First-principles data

We ran harmonic transition-state theory on r2SCAN+rVV10//rev-vdW-DF2 on the reaction RhCp(CO)2* → RhCp(CO)* + CO* on Rh(111) (remark: the same calculation in rev-vdW-DF2 missed its lab check on barriers; it probably has a faster way to split; the slab's lower magnetic state isn't used) and found that its log10(k$_f$/s⁻¹) at 200 °C is 12.3, its log10(k$_f$/s⁻¹) at 300 °C is 12.4, its log10(k$_f$/s⁻¹) at 400 °C is 12.5, its log10 of the reverse rate coefficient in s⁻¹ per surface site at 300 °C, for unit coverages of the reacting species is 5.9 and its log10 of the reactive sticking probability at 300 °C is 0.0.